Computed values

Q: What does r2SCAN+rVV10 give for the reaction N2H4(g) → NH2* + NH2* (dissociative adsorption; NH2 goes to the In rest atom and NH2 to the In adatom) at an adatom and the nearest rest atom (bare In and bare In) on clean (2×2)-reconstructed InN(0001) with indium adatoms (1.30 nm² surface cell) (remark: a structure isn't fully relaxed)?
A: The TS bond distance N-In, shorter of the two bonds formed in the reaction is 2.22 Å, the TS bond distance N-In, longer of the two bonds formed in the reaction is 2.28 Å, the TS bond length of the N–N bond that is cleaved is 1.90 Å and the lower-bound estimate of the transition structure's imaginary frequency is 467 cm^-1.